First-principles data

crystal; case; functional; remark; E_mix (reference: NbWS4 and NbWTe4 sheets of the same type) [meV per atom]
Nb1 S1 Te3 W1; nanosheet; PBE; doubtful: it includes the strain energy of another functional's geometry; 27.19